Task: estimate the DFT (r2SCAN) result for copper diffusion along the (10-13)[1-210] symmetric tilt grain boundary in hexagonal close-packed ruthenium (remark: this method missed its lab check).
Answer: energy of the substitutional Cu above the most stable state of Cu there 0.00 eV and energy of the pair of substitutional Cu and a vacancy on Ru sites above the most stable state of Cu there 1.92 eV